an unsupported (011) nanosheet comprising 8 cationic layers of antipolar Pbca-ZrO2 (indexing cell: 10.1 × 5.3 × 5.1 Å, adsorbates: none) was studied in r²SCAN+rVV10 (remark: not checked against measurements), where its cation Bader charge averaged over cation layer 1 on both sides (layer 1 = outermost) equals 2.58 e, its cation Bader charge averaged over cation layer 2 on both sides (layer 1 = outermost) equals 2.66 e, its cation Bader charge averaged over cation layer 3 on both sides (layer 1 = outermost) equals 2.68 e and its cation Bader charge averaged over cation layer 4 on both sides (layer 1 = outermost) equals 2.68 e.
a free-standing (110) slab of tetragonal (P42/nmc) HfO2 with 2 cation layers (indices referred to a 3.6 × 3.6 × 5.2 Å cell, in-plane lattice parameters optimized, as-cut areas used, clean surfaces, symmetry-constrained) was studied in r²SCAN+rVV10 (remark: not checked against measurements; the film left that phase as it relaxed, and what it became depends on the search), where its cation Bader charge averaged over cation layer 1 on both sides (layer 1 = outermost) equals 2.59 e.